Computed values

Compound & Symmetry & Case & Theory & Remark & Result \\
\hline
tetragonal Fr2NiH4 & I4/mmm & at 3 GPa & DFT-r2SCAN & - & V/N 20.5 Å³/atom \\
hexagonal Nb3Pt3Ge2Si & P-62m & - & PET-OMat-S (machine-learned potential) & without LO-TO splitting & maximum zone-center phonon frequency (no LO-TO splitting) 322 cm-1 \\